Relaxed structures from a DFT study of interstitial C near the interface of Si4O5N2 on Si(001)

They can include metastable forms and reference structures, such as a clean host or a free molecule. Learned potentials proposed many of the starting structures, and made any amorphous part.

A periodic cell (CH6N22O54Si154), relaxed in r2SCAN:
237
Lattice="11.5491 0 0 0 11.5491 0 -0.5436 -0.5228 28.8671" pbc="T T T"
O 10.925 7.294 0.133
O 0.392 11.306 0.332
O 3.306 11.285 0.345
Si 2.224 3.73 0.429
Si 10.295 11.402 0.5
Si 9.347 3.821 0.556
O 5.308 5.999 0.6
Si 4.617 7.464 0.607
Si 4.955 11.236 0.624
Si 2.313 7.195 0.713
Si 5.2 3.281 0.781
C 1.866 5.413 0.952
Si 9.489 7.434 0.98
Si 1.847 11.291 1.133
Si 9.563 1.782 1.815
O 5.447 8.045 1.883
Si 9.544 9.557 1.959
Si 5.48 1.464 2.115
Si 1.837 1.935 2.122
Si 5.45 5.209 2.067
Si 9.354 5.515 2.225
Si 1.819 9.178 2.284
Si 5.503 9.643 2.293
Si 1.676 5.601 2.676
Si 7.575 1.716 3.258
Si 11.38 1.887 3.384
Si 7.372 5.59 3.446
Si 7.598 9.631 3.384
Si 11.361 9.43 3.489
Si 3.663 1.772 3.578
Si 11.177 5.63 3.706
Si 3.75 5.66 3.699
Si 3.636 9.547 3.713
Si 7.486 7.612 4.731
Si 11.377 11.456 4.747
Si 7.567 -0.076 4.806
Si 7.495 3.632 4.754
Si 11.341 3.658 4.947
Si 3.597 -0.078 4.99
Si 3.706 3.679 4.966
Si 3.73 7.605 5.014
Si 11.289 7.602 4.963
Si 1.658 -0.1 6.246
Si 9.474 -0.107 6.17
Si 9.377 3.675 6.224
Si 9.342 7.579 6.232
Si 5.623 11.429 6.187
Si 1.742 3.693 6.273
Si 5.653 3.664 6.252
Si 1.723 7.562 6.255
Si 5.675 7.598 6.268
Si 5.614 1.749 7.602
Si 1.715 1.78 7.63
Si 9.435 1.764 7.599
Si 1.734 5.638 7.614
Si 5.646 5.63 7.58
Si 9.401 5.631 7.574
Si 1.699 9.513 7.57
Si 5.621 9.531 7.591
Si 9.411 9.528 7.561
Si 3.673 1.754 8.935
Si 3.694 5.64 8.938
Si 3.643 9.517 8.895
Si 11.342 9.509 8.929
Si 7.517 1.743 8.967
Si 11.354 1.779 8.975
Si 7.522 5.633 8.982
Si 11.34 5.638 8.951
Si 7.522 9.54 8.964
Si 3.653 -0.155 10.31
Si -0.183 -0.148 10.341
Si -0.185 3.698 10.309
Si 3.679 3.68 10.273
Si 7.511 3.677 10.291
Si -0.183 7.6 10.285
Si 3.655 7.609 10.266
Si 7.521 7.6 10.294
Si 7.51 -0.137 10.38
Si 9.427 3.647 11.63
Si 1.765 3.662 11.645
Si 5.589 3.689 11.644
Si 9.454 7.618 11.639
Si 5.574 7.672 11.622
Si 1.758 -0.161 11.707
Si 5.548 -0.147 11.698
Si 9.453 -0.14 11.714
Si 1.741 7.568 11.662
Si 9.473 5.622 12.847
Si 5.53 5.705 12.854
Si 5.553 1.771 13.041
Si 1.75 5.594 12.967
Si 1.742 1.765 13.074
Si 9.441 1.774 13.078
Si 1.8 9.467 13.088
Si 5.607 9.528 13.129
Si 9.444 9.5 13.088
Si 7.509 5.786 14.047
Si -0.219 5.442 14.25
Si 3.688 5.681 14.315
Si 7.475 1.733 14.394
Si -0.155 9.421 14.402
Si -0.185 1.716 14.454
Si 3.666 1.821 14.455
Si 3.705 9.461 14.539
Si 7.551 9.629 14.523
Si 7.322 3.869 15.289
Si -0.128 7.367 15.528
Si 7.524 7.556 15.599
Si -0.186 -0.238 15.809
Si 3.73 -0.099 15.823
Si -0.266 3.621 15.84
Si 3.605 3.818 15.755
Si 3.728 7.478 15.883
Si 7.622 -0.013 16.058
Si 9.066 3.865 16.743
Si 5.618 4.452 16.803
Si 9.485 7.089 16.776
Si 1.677 6.888 16.933
Si 1.741 0.172 17.029
H 1.723 1.671 17.043
Si 5.774 6.803 16.954
Si 1.696 4.383 17.068
Si 5.583 -0.047 17.305
N 9.286 5.433 17.406
Si 9.68 -0.047 17.47
O 8.305 2.76 17.769
O 1.361 7.861 18.227
O 5.373 10.106 18.208
O 6.042 3.957 18.347
N 5.652 1.346 18.409
N 9.781 7.632 18.415
O 10.25 1.114 18.513
O 1.981 3.71 18.545
O 6.277 6.97 18.512
O 9.47 10.231 18.459
Si 6.903 2.6 18.594
Si 9.708 6.003 18.941
Si 1.846 -0.059 19.362
O 11.145 5.436 19.439
Si 9.388 8.932 19.422
Si 4.433 9.934 19.549
N 3.563 -0.11 19.6
O 3.417 8.664 19.556
Si 1.808 8.376 19.688
Si 4.543 1.316 19.769
N 1.049 1.485 19.945
Si 7.14 7.049 19.887
Si 10.87 1.323 20.017
Si 1.927 3.034 20.022
N 7.801 8.652 20.01
O 7.406 2.314 20.095
N 8.49 5.91 20.115
N 1.189 9.99 20.065
N 3.493 2.521 20.551
O 1.366 7.095 20.669
O 7.566 -0.311 20.783
O 10.135 2.51 20.848
Si 0.453 5.695 20.801
O 10.37 9.029 20.764
O 5.416 9.696 20.811
O 10.603 -0.001 20.898
H 6.15 6.816 20.938
O 1.332 4.289 20.966
Si 7.022 9.738 21.062
Si 7.051 1.173 21.214
Si -0.106 10.2 21.183
N 5.372 1.139 21.315
Si 9.024 5.639 21.722
Si 3.89 1.6 22.046
N 10.757 5.87 22.004
H 2.892 0.528 22.064
Si 9.255 2.661 22.228
O 8.636 4.15 22.221
O 7.995 1.647 22.435
O 8.116 6.699 22.543
O 7.341 9.28 22.596
O 0.525 10.385 22.676
O 5.665 7.445 23.349
Si 7.255 7.824 23.309
O 10.207 2.388 23.49
O 3.997 2.023 23.613
H 1.269 4.711 23.674
Si 10.986 6.162 23.69
O 10.836 7.747 24.049
Si 1.026 10.894 24.161
O 2.549 -0.091 24.332
H 7.125 4.373 24.289
N 0.891 5.451 24.252
O 3.257 8.11 24.317
O 9.674 5.538 24.429
O 0.096 0.567 24.656
Si 4.732 7.519 24.669
Si 3.62 1.014 24.874
Si 10.485 1.659 24.902
N 7.861 7.75 24.91
N 7.141 4.956 25.114
N 0.904 9.486 25.121
O 4.628 6.025 25.334
Si 8.414 6.083 25.291
Si 10.932 8.75 25.329
O 4.944 0.25 25.408
O 9.811 9.908 25.422
Si 2.22 8.496 25.525
O 9.209 0.9 25.553
N 5.401 8.613 25.817
O 10.901 2.835 25.905
Si 1.373 5.528 25.91
Si 7.083 8.823 26.031
N 7.292 10.543 26.03
O 3.055 1.948 26.056
Si 5.767 5.136 26.111
O 1.829 7.059 26.161
Si 8.92 11.009 26.23
O 2.525 4.469 26.33
Si 5.951 -0.086 26.654
N 5.153 3.658 26.732
O 10.901 7.907 26.701
O 2.976 9.338 26.67
Si 3.455 3.272 26.929
N 0.016 5.245 26.936
N 8.895 6.135 26.92
Si 4.482 9.09 27.172
O 6.507 1.292 27.305
Si -0.371 3.602 27.292
O 6.318 6.026 27.365
Si 10.486 6.494 27.396
O 7.485 8.364 27.545
O 9.255 11.024 27.824
Si 6.123 2.767 27.907
Si 7.649 6.772 27.921
N 5.107 10.537 27.88
O 0.812 2.751 27.979
O 4.454 7.89 28.239
O 7.497 3.444 28.439
O 9.983 3.56 28.359
H 1.188 7.37 28.423
N 3.254 2.943 28.622

A periodic cell (CH6N22O54Si154, charge +1, net moment 1 μB), relaxed in r2SCAN:
237
Lattice="11.5491 0 0 0 11.5491 0 -0.5436 -0.5228 28.8671" pbc="T T T"
O 10.946 7.259 0.146
O 0.392 11.315 0.32
O 3.306 11.289 0.338
Si 2.241 3.668 0.436
Si 10.293 11.404 0.485
Si 9.341 3.818 0.556
O 5.293 5.99 0.588
Si 4.635 7.465 0.599
Si 4.958 11.232 0.611
Si 2.32 7.284 0.741
Si 5.231 3.266 0.777
C 1.939 5.434 1.003
Si 9.495 7.435 0.971
Si 1.846 11.302 1.114
Si 9.557 1.777 1.806
O 5.455 8.039 1.877
Si 9.544 9.56 1.944
Si 5.485 5.198 2.046
Si 5.487 1.452 2.113
Si 1.838 1.925 2.139
Si 9.323 5.517 2.211
Si 1.815 9.213 2.301
Si 5.51 9.643 2.283
Si 1.652 5.636 2.746
Si 7.577 1.714 3.257
Si 11.368 1.887 3.378
Si 7.601 9.633 3.377
Si 7.369 5.599 3.46
Si 11.346 9.434 3.483
Si 3.675 1.763 3.578
Si 3.78 5.641 3.675
Si 11.125 5.622 3.708
Si 3.649 9.554 3.707
Si 7.481 7.621 4.731
Si 11.376 11.456 4.746
Si 7.569 -0.078 4.804
Si 7.489 3.63 4.751
Si 11.341 3.647 4.947
Si 3.599 -0.079 4.996
Si 3.696 3.668 4.963
Si 3.717 7.603 4.992
Si 11.282 7.605 4.957
Si 1.655 -0.103 6.245
Si 9.473 -0.106 6.168
Si 5.65 3.669 6.249
Si 9.37 3.68 6.223
Si 1.718 7.555 6.248
Si 9.336 7.577 6.232
Si 5.625 11.428 6.187
Si 1.737 3.692 6.277
Si 5.665 7.587 6.258
Si 5.606 1.75 7.598
Si 1.712 1.776 7.63
Si 9.436 1.764 7.596
Si 1.731 5.637 7.615
Si 5.641 5.629 7.582
Si 9.398 5.631 7.576
Si 1.696 9.509 7.565
Si 5.608 9.526 7.583
Si 9.412 9.527 7.56
Si 3.668 1.754 8.935
Si 3.69 5.64 8.94
Si 3.637 9.515 8.894
Si 11.341 9.505 8.928
Si 7.513 1.748 8.96
Si 11.351 1.779 8.975
Si 7.518 5.633 8.983
Si 11.337 5.637 8.953
Si 7.516 9.532 8.954
Si 3.649 -0.156 10.309
Si -0.185 -0.15 10.339
Si -0.187 3.697 10.31
Si 3.675 3.679 10.274
Si 7.508 3.677 10.291
Si -0.185 7.6 10.287
Si 3.651 7.608 10.267
Si 7.517 7.599 10.294
Si 7.504 -0.14 10.369
Si 9.425 3.646 11.63
Si 1.762 3.662 11.647
Si 5.586 3.688 11.644
Si 9.451 7.618 11.639
Si 5.571 7.672 11.623
Si 1.754 -0.161 11.707
Si 5.545 -0.148 11.695
Si 9.447 -0.141 11.708
Si 1.738 7.568 11.664
Si 9.47 5.622 12.847
Si 5.527 5.704 12.854
Si 5.551 1.77 13.04
Si 1.748 5.594 12.968
Si 1.74 1.764 13.075
Si 9.438 1.772 13.076
Si 1.798 9.467 13.089
Si 5.605 9.529 13.128
Si 9.44 9.501 13.086
Si 7.506 5.785 14.047
Si -0.222 5.442 14.251
Si 3.686 5.681 14.316
Si 7.473 1.732 14.393
Si -0.158 9.423 14.402
Si -0.188 1.715 14.453
Si 3.664 1.82 14.455
Si 3.703 9.463 14.54
Si 7.549 9.631 14.523
Si 7.32 3.868 15.288
Si -0.13 7.368 15.527
Si 7.521 7.556 15.598
Si -0.185 -0.238 15.81
Si 3.73 -0.099 15.825
Si -0.267 3.62 15.84
Si 3.604 3.817 15.755
Si 3.726 7.479 15.883
Si 7.621 -0.012 16.059
Si 9.064 3.865 16.744
Si 5.617 4.452 16.805
Si 9.483 7.09 16.774
Si 1.675 6.889 16.934
Si 1.742 0.172 17.031
H 1.722 1.671 17.04
Si 5.773 6.803 16.955
Si 1.696 4.383 17.068
Si 5.583 -0.046 17.309
N 9.286 5.434 17.404
Si 9.68 -0.045 17.471
O 8.304 2.76 17.769
O 1.36 7.862 18.227
O 5.372 10.107 18.21
O 6.042 3.957 18.347
N 5.653 1.346 18.415
N 9.78 7.634 18.412
O 10.252 1.117 18.511
O 1.98 3.71 18.545
O 6.276 6.971 18.512
O 9.469 10.233 18.459
Si 6.903 2.6 18.598
Si 9.709 6.004 18.939
Si 1.847 -0.058 19.365
O 11.145 5.437 19.438
Si 9.388 8.934 19.421
N 3.564 -0.108 19.605
O 3.417 8.665 19.556
Si 4.433 9.934 19.551
Si 1.808 8.377 19.688
Si 4.545 1.316 19.775
N 1.05 1.486 19.946
Si 7.14 7.05 19.885
Si 10.871 1.325 20.016
Si 1.929 3.035 20.022
N 7.801 8.653 20.01
O 7.408 2.316 20.099
N 8.491 5.912 20.114
N 1.19 9.991 20.068
N 3.493 2.523 20.554
O 1.366 7.096 20.67
O 7.565 -0.309 20.788
O 10.14 2.513 20.849
Si 0.456 5.696 20.797
O 10.369 9.03 20.764
O 5.415 9.696 20.814
O 10.601 0.002 20.897
H 6.154 6.817 20.94
O 1.334 4.291 20.967
Si 7.022 9.739 21.061
Si 7.052 1.175 21.218
Si -0.11 10.202 21.181
N 5.373 1.144 21.324
Si 9.027 5.637 21.716
Si 3.889 1.607 22.05
N 10.761 5.867 22.005
H 2.895 0.532 22.073
Si 9.258 2.662 22.226
O 8.638 4.151 22.224
O 8.001 1.647 22.439
O 8.125 6.692 22.553
O 7.34 9.276 22.597
O 0.515 10.391 22.68
O 5.669 7.434 23.348
Si 7.257 7.819 23.302
O 10.21 2.398 23.496
O 3.986 2.033 23.622
H 1.311 4.737 23.662
Si 10.99 6.151 23.688
O 10.837 7.733 24.066
Si 1.018 10.898 24.161
O 2.539 -0.084 24.343
H 7.128 4.373 24.289
N 0.892 5.438 24.26
O 3.256 8.103 24.314
O 9.685 5.525 24.44
O 0.09 0.569 24.672
Si 4.732 7.513 24.661
Si 3.613 1.018 24.874
Si 10.473 1.658 24.899
N 7.862 7.744 24.908
N 7.149 4.951 25.119
N 0.902 9.487 25.121
O 4.63 6.022 25.338
Si 8.421 6.082 25.284
Si 10.934 8.747 25.333
O 4.938 0.247 25.403
O 9.809 9.9 25.425
O 9.194 0.897 25.54
Si 2.219 8.498 25.517
N 5.401 8.607 25.812
O 10.873 2.823 25.931
Si 1.381 5.531 25.908
Si 7.083 8.818 26.023
N 7.289 10.536 26.022
O 3.063 1.945 26.078
Si 5.775 5.139 26.109
O 1.83 7.062 26.167
Si 8.915 11.006 26.217
O 2.53 4.475 26.348
Si 5.95 -0.093 26.639
N 5.159 3.66 26.735
O 10.907 7.915 26.72
O 2.974 9.34 26.665
Si 3.466 3.279 26.927
N 8.901 6.136 26.918
N 0.03 5.247 26.952
Si 4.48 9.089 27.157
O 6.51 1.282 27.294
Si -0.386 3.613 27.292
O 6.323 6.021 27.374
Si 10.49 6.497 27.395
O 7.481 8.365 27.543
O 9.251 11.031 27.815
Si 6.138 2.758 27.886
Si 7.655 6.775 27.912
N 5.108 10.532 27.872
O 0.8 2.774 28.002
O 4.439 7.888 28.23
O 7.519 3.431 28.407
O 10.014 3.605 28.413
H 1.21 7.337 28.385
N 3.265 2.959 28.639

A periodic cell (CH6N22O54Si154, charge +1, net moment 1 μB), relaxed in r2SCAN:
237
Lattice="11.5491 0 0 0 11.5491 0 -0.5436 -0.5228 28.8671" pbc="T T T"
N 4.936 3.092 0.075
O 10.869 7.256 0.125
O 0.429 11.377 0.31
O 3.358 11.392 0.376
Si 9.123 3.769 0.519
Si 10.329 11.405 0.505
Si 4.983 11.184 0.624
Si 2.161 3.632 0.713
O 5.162 5.897 0.736
Si 4.598 7.435 0.668
Si 9.433 7.432 0.975
Si 2.296 7.566 1.019
Si 1.875 11.379 1.137
Si 9.622 1.776 1.826
Si 5.323 3.135 1.756
O 5.568 8.011 1.856
Si 9.584 9.556 1.955
Si 1.802 5.556 2.11
Si 9.365 5.48 2.172
Si 1.91 1.854 2.252
Si 5.45 5.359 2.294
Si 5.563 9.607 2.298
Si 5.799 1.095 2.384
Si 1.852 9.426 2.365
Si 11.419 1.871 3.438
Si 11.375 5.557 3.438
Si 7.663 9.636 3.405
Si 7.812 1.653 3.468
Si 7.47 5.601 3.509
Si 11.372 9.446 3.511
Si 3.793 1.783 3.632
Si 3.593 5.64 3.657
Si 3.711 9.587 3.742
Si 7.557 3.642 4.822
Si 11.365 7.501 4.826
Si 7.544 7.62 4.759
Si 11.416 11.439 4.79
Si 11.403 3.711 4.885
Si 7.705 11.396 4.936
Si 3.735 3.714 4.985
Si 3.699 7.588 4.966
Si 3.716 -0.079 5.058
Si 9.471 3.693 6.23
Si 9.449 7.538 6.187
Si 1.726 7.555 6.234
Si 5.672 7.569 6.226
Si 1.725 -0.098 6.254
Si 1.764 3.686 6.274
Si 5.684 3.675 6.273
Si 5.72 11.422 6.255
Si 9.586 11.395 6.278
Si 1.748 1.78 7.636
Si 5.66 1.759 7.629
Si 9.496 1.774 7.614
Si 1.772 5.638 7.607
Si 5.679 5.638 7.59
Si 9.457 5.632 7.584
Si 1.735 9.497 7.563
Si 5.652 9.487 7.593
Si 9.507 9.454 7.589
Si 3.704 1.752 8.94
Si 3.723 5.639 8.942
Si 3.675 9.497 8.894
Si 7.573 9.496 8.947
Si -0.15 1.775 8.996
Si 7.57 1.756 8.973
Si -0.16 5.635 8.963
Si 7.564 5.637 8.98
Si -0.14 9.488 8.963
Si 3.677 -0.166 10.302
Si -0.147 3.697 10.319
Si 3.707 3.678 10.276
Si 7.545 3.684 10.295
Si -0.132 7.584 10.311
Si 3.682 7.601 10.277
Si 7.557 7.588 10.308
Si -0.15 -0.156 10.352
Si 7.548 -0.156 10.351
Si 9.459 3.648 11.632
Si 5.617 3.686 11.642
Si 9.49 7.614 11.647
Si 5.603 7.666 11.627
Si 1.788 -0.167 11.712
Si 5.58 -0.157 11.677
Si 9.476 -0.148 11.709
Si 1.796 3.659 11.654
Si 1.779 7.558 11.687
Si 9.497 5.618 12.85
Si 5.548 5.697 12.855
Si 5.573 1.761 13.027
Si 1.776 5.584 12.979
Si 1.763 1.76 13.076
Si 9.457 1.769 13.071
Si 1.819 9.466 13.098
Si 5.627 9.529 13.124
Si 9.465 9.499 13.091
Si 7.527 5.78 14.041
Si -0.2 5.44 14.252
Si 3.709 5.67 14.32
Si -0.172 1.714 14.449
Si 7.489 1.726 14.385
Si 3.687 1.816 14.449
Si -0.141 9.428 14.412
Si 3.723 9.463 14.536
Si 7.567 9.632 14.519
Si 7.326 3.861 15.277
Si -0.125 7.367 15.525
Si 7.524 7.555 15.584
Si -0.185 -0.227 15.818
Si 3.736 -0.099 15.821
Si -0.258 3.618 15.836
Si 3.618 3.808 15.759
Si 3.729 7.477 15.871
Si 7.628 -0.011 16.057
Si 9.067 3.857 16.73
Si 5.628 4.45 16.799
Si 9.478 7.085 16.759
Si 5.766 6.803 16.93
Si 1.68 6.882 16.924
Si 1.746 0.184 17.024
H 1.74 1.683 17.038
Si 1.7 4.379 17.063
Si 5.584 -0.043 17.3
N 9.268 5.429 17.387
Si 9.675 -0.033 17.483
O 8.309 2.757 17.762
O 1.356 7.852 18.217
O 5.364 10.112 18.204
O 6.056 3.963 18.345
N 5.652 1.355 18.4
N 9.75 7.627 18.401
O 10.225 1.118 18.549
O 1.964 3.718 18.548
O 6.239 6.992 18.491
O 9.459 10.231 18.451
Si 6.909 2.602 18.592
Si 9.666 5.999 18.926
Si 1.829 -0.051 19.355
O 11.099 5.427 19.429
Si 9.361 8.928 19.403
Si 4.414 9.942 19.538
N 3.55 -0.099 19.587
O 3.4 8.67 19.555
Si 1.79 8.376 19.677
Si 4.533 1.327 19.75
Si 7.096 7.063 19.864
N 1.03 1.488 19.955
Si 1.903 3.042 20.023
N 7.774 8.658 19.997
N 1.168 9.991 20.044
Si 10.854 1.32 20.052
O 7.418 2.312 20.092
N 8.431 5.909 20.088
N 3.474 2.527 20.543
O 1.324 7.1 20.66
O 10.345 9.012 20.741
O 7.559 -0.307 20.785
Si 0.406 5.703 20.787
O 5.393 9.712 20.805
O 10.593 -0.012 20.922
O 10.145 2.496 20.926
H 6.103 6.838 20.915
O 1.289 4.297 20.966
Si 6.999 9.747 21.047
Si 7.047 1.179 21.212
Si -0.131 10.173 21.16
N 5.365 1.153 21.297
Si 8.952 5.639 21.692
H 2.886 0.509 22.037
Si 3.875 1.59 22.018
N 10.68 5.9 21.97
O 8.589 4.153 22.217
Si 9.231 2.673 22.278
O 7.98 1.642 22.452
O 8.037 6.686 22.535
O 7.295 9.281 22.586
O 0.496 10.295 22.66
O 5.588 7.459 23.341
Si 7.183 7.827 23.287
O 3.976 1.986 23.596
O 10.131 2.477 23.604
Si 10.875 6.225 23.642
H 1.131 4.759 23.66
O 10.72 7.804 24.017
Si 0.969 10.847 24.125
N 0.763 5.521 24.216
O 2.495 -0.149 24.28
H 7.035 4.418 24.257
O 9.599 5.575 24.425
O 3.167 8.096 24.352
O 0.027 0.53 24.571
Si 4.657 7.528 24.66
Si 3.553 0.959 24.815
Si 10.481 1.65 24.944
N 7.785 7.763 24.896
N 7.072 4.963 25.108
N 0.836 9.481 25.148
O 4.564 6.041 25.343
Si 8.333 6.105 25.277
Si 10.851 8.765 25.321
O 4.85 0.196 25.412
O 9.742 9.926 25.433
O 9.193 0.928 25.624
Si 2.134 8.474 25.566
N 5.332 8.616 25.81
Si 1.202 5.544 25.868
O 2.93 1.908 25.966
O -0.479 2.697 26.023
Si 7.016 8.83 26.02
N 7.24 10.555 26.045
O 2.36 4.455 26.116
Si 5.699 5.14 26.097
O 1.701 7.044 26.198
Si 8.871 11.023 26.257
Si 5.862 -0.131 26.647
N 5.018 3.653 26.629
Si 3.296 3.306 26.711
O 10.809 7.9 26.683
O 2.906 9.275 26.735
N 8.795 6.152 26.912
N -0.109 5.216 26.958
Si 4.425 9.015 27.192
O 6.318 1.271 27.333
Si 10.989 3.594 27.36
O 6.245 5.942 27.418
Si 10.385 6.5 27.383
O 7.372 8.35 27.541
Si 5.796 2.712 27.857
Si 7.558 6.766 27.928
N 5.076 10.463 27.884
O 9.221 11.005 27.851
O 9.533 3.485 28.081
O 4.413 7.774 28.226
O 0.464 2.964 28.435
C 3.156 3.007 28.533
H 1.205 7.236 28.534
O 7.026 3.275 28.772

A periodic cell (CH6N22O54Si154, charge +2), relaxed in r2SCAN:
237
Lattice="11.5491 0 0 0 11.5491 0 -0.5436 -0.5228 28.8671" pbc="T T T"
N 4.918 3.19 0.142
O 10.871 7.255 0.123
O 0.42 11.369 0.296
O 3.348 11.404 0.366
Si 9.13 3.772 0.537
Si 10.32 11.399 0.494
Si 4.968 11.15 0.603
Si 2.118 3.611 0.732
O 5.157 5.883 0.743
Si 4.599 7.427 0.658
Si 9.435 7.435 0.969
Si 2.299 7.559 1.001
Si 1.862 11.362 1.123
Si 9.61 1.767 1.824
Si 5.359 3.142 1.859
O 5.566 7.998 1.852
Si 9.583 9.558 1.948
Si 1.834 5.561 2.121
Si 9.384 5.489 2.173
Si 5.818 1.064 2.341
Si 1.872 1.828 2.254
Si 5.498 5.399 2.311
Si 5.562 9.594 2.297
Si 1.851 9.414 2.357
Si 11.391 5.55 3.435
Si 7.666 9.643 3.398
Si 7.809 1.661 3.474
Si 11.395 1.864 3.451
Si 7.507 5.621 3.526
Si 11.372 9.445 3.504
Si 3.795 1.831 3.587
Si 3.624 5.649 3.668
Si 3.709 9.592 3.733
Si 7.559 3.654 4.827
Si 11.379 7.503 4.821
Si 7.557 7.637 4.768
Si 11.415 11.432 4.794
Si 11.404 3.711 4.888
Si 7.705 11.401 4.934
Si 3.727 -0.06 5.031
Si 3.741 3.729 4.999
Si 3.708 7.601 4.973
Si 1.737 -0.079 6.239
Si 5.72 -0.113 6.248
Si 9.475 3.697 6.235
Si 9.463 7.542 6.188
Si 1.734 7.561 6.236
Si 5.682 7.578 6.228
Si 1.764 3.689 6.276
Si 5.692 3.68 6.281
Si 9.586 11.399 6.28
Si 1.752 1.785 7.639
Si 5.663 1.765 7.633
Si 9.498 1.778 7.616
Si 1.776 5.644 7.609
Si 5.68 5.646 7.593
Si 9.459 5.638 7.586
Si 1.75 9.509 7.556
Si 5.651 9.498 7.589
Si 9.513 9.459 7.589
Si 3.707 1.757 8.943
Si 3.726 5.645 8.945
Si 3.68 9.504 8.897
Si 7.575 9.505 8.942
Si -0.147 1.779 8.997
Si 7.573 1.76 8.976
Si -0.157 5.64 8.963
Si 7.567 5.643 8.982
Si -0.13 9.501 8.957
Si 3.681 -0.161 10.305
Si -0.145 3.701 10.319
Si 3.709 3.683 10.278
Si 7.546 3.689 10.296
Si -0.126 7.593 10.304
Si 3.683 7.606 10.28
Si 7.554 7.596 10.305
Si 7.551 -0.151 10.353
Si -0.145 -0.15 10.354
Si 5.619 3.691 11.643
Si 9.461 3.651 11.631
Si 9.492 7.624 11.64
Si 5.605 7.67 11.63
Si 1.791 -0.163 11.714
Si 5.583 -0.153 11.679
Si 9.479 -0.144 11.709
Si 1.798 3.663 11.654
Si 1.78 7.564 11.687
Si 9.498 5.626 12.843
Si 5.548 5.701 12.857
Si 5.574 1.765 13.027
Si 1.776 5.588 12.978
Si 1.765 1.764 13.076
Si 9.458 1.773 13.071
Si 1.82 9.471 13.1
Si 5.628 9.533 13.125
Si 9.466 9.504 13.09
Si 7.53 5.785 14.04
Si -0.201 5.444 14.25
Si 3.707 5.674 14.321
Si -0.171 1.717 14.448
Si 7.49 1.729 14.385
Si 3.688 1.819 14.45
Si -0.14 9.431 14.412
Si 3.724 9.467 14.537
Si 7.568 9.635 14.519
Si 7.326 3.864 15.275
Si -0.124 7.37 15.524
Si 7.523 7.558 15.583
Si -0.185 -0.225 15.816
Si 3.736 -0.096 15.821
Si -0.259 3.621 15.834
Si 3.617 3.811 15.758
Si 3.728 7.481 15.871
Si 7.627 -0.008 16.056
Si 9.066 3.858 16.732
Si 5.628 4.452 16.798
Si 9.478 7.086 16.757
Si 5.765 6.806 16.929
Si 1.679 6.884 16.925
Si 1.746 0.186 17.024
H 1.738 1.685 17.035
Si 1.7 4.382 17.062
Si 5.583 -0.041 17.302
N 9.269 5.43 17.384
Si 9.674 -0.031 17.48
O 8.307 2.759 17.762
O 1.353 7.851 18.218
O 5.362 10.114 18.204
O 6.055 3.965 18.343
N 5.652 1.355 18.404
N 9.749 7.629 18.398
O 9.455 10.233 18.448
O 10.226 1.119 18.545
O 1.963 3.719 18.547
O 6.239 6.992 18.49
Si 6.908 2.604 18.595
Si 9.668 6.001 18.924
Si 1.829 -0.05 19.355
O 11.1 5.429 19.428
Si 9.358 8.93 19.4
Si 4.412 9.942 19.537
N 3.549 -0.098 19.591
O 3.398 8.67 19.553
Si 1.789 8.376 19.676
Si 4.532 1.327 19.753
Si 7.096 7.063 19.862
Si 10.854 1.321 20.047
N 1.03 1.489 19.953
Si 1.901 3.042 20.022
N 7.772 8.658 19.997
N 1.167 9.992 20.044
O 7.414 2.315 20.096
N 8.433 5.91 20.087
N 3.472 2.528 20.545
O 1.323 7.101 20.662
O 10.341 9.012 20.739
O 7.555 -0.307 20.787
Si 0.409 5.702 20.784
O 5.389 9.711 20.805
O 10.592 -0.009 20.921
O 10.142 2.498 20.918
H 6.107 6.836 20.916
O 1.29 4.297 20.966
Si 6.995 9.747 21.044
Si 7.043 1.179 21.214
Si -0.135 10.174 21.154
N 5.362 1.155 21.305
Si 8.954 5.634 21.687
H 2.879 0.513 22.042
Si 3.869 1.594 22.018
N 10.683 5.889 21.972
O 8.588 4.151 22.219
Si 9.228 2.67 22.269
O 7.979 1.64 22.453
O 8.044 6.677 22.543
O 7.289 9.276 22.586
O 0.487 10.291 22.659
O 5.589 7.441 23.334
Si 7.184 7.82 23.278
O 3.96 1.988 23.604
O 10.134 2.47 23.593
Si 10.878 6.205 23.643
H 1.145 4.745 23.654
O 10.726 7.784 24.023
Si 0.961 10.838 24.12
H 7.023 4.427 24.247
N 0.764 5.49 24.224
O 2.492 -0.164 24.285
O 3.16 8.084 24.345
O 9.604 5.561 24.435
O 0.028 0.524 24.579
Si 4.652 7.518 24.644
Si 3.547 0.944 24.806
Si 10.475 1.643 24.931
N 7.783 7.757 24.892
N 7.07 4.955 25.11
N 0.83 9.473 25.147
O 4.555 6.034 25.343
Si 8.334 6.101 25.272
Si 10.847 8.756 25.317
O 4.851 0.2 25.412
O 9.734 9.916 25.429
O 9.186 0.924 25.615
Si 2.126 8.462 25.556
N 5.33 8.607 25.795
Si 1.196 5.533 25.872
O 2.927 1.883 25.982
O 11.057 2.693 26.015
Si 7.013 8.827 26.011
N 7.233 10.557 26.05
Si 5.699 5.147 26.093
O 2.359 4.449 26.178
O 1.696 7.032 26.195
Si 8.868 11.019 26.247
Si 5.85 -0.141 26.649
N 5.013 3.656 26.645
Si 3.306 3.281 26.694
O 10.805 7.898 26.687
O 2.9 9.255 26.733
N 8.79 6.146 26.912
N -0.116 5.21 26.962
Si 4.421 8.994 27.174
Si 10.981 3.588 27.348
O 6.252 1.261 27.389
O 6.242 5.931 27.424
Si 10.38 6.498 27.38
O 7.36 8.347 27.535
O 9.212 11.008 27.845
Si 5.811 2.735 27.865
Si 7.555 6.765 27.923
N 5.065 10.441 27.873
O 9.539 3.472 28.097
O 4.42 7.758 28.216
O 0.485 2.95 28.401
H 1.204 7.21 28.516
C 3.18 2.977 28.565
O 7.02 3.291 28.792
